alpha-gallium sesquioxide in No. 167 was studied in DFT (PBE), where its lowest optical phonon at the zone centre (negative if imaginary) equals 143.5 cm⁻¹ and its mean electronic relative permittivity equals 4.481. As measured, it has an electronic permittivity of 3.69 (α, corundum).
trigonal Cd4SSe2Te in No. 156 (biaxially strained by -1% in the (0001) plane) was studied in DFT (PBEsol), where its lowest optical phonon at the zone centre (negative if imaginary) equals 19.90 cm⁻¹.